| Formula | Space group | Case | Functional | DOS within ~0.4 eV of E_F [states/eV per atom] | Spin polarization P close to the Fermi level [%] | Largest atomic spin magnetic moment [μB] |
|---|---|---|---|---|---|---|
| Fe3CoNi8 | P2/m | uniaxial [001] strain of +0.75% | DFT-r2SCAN | 0.561 | -47.75 | 3.201 |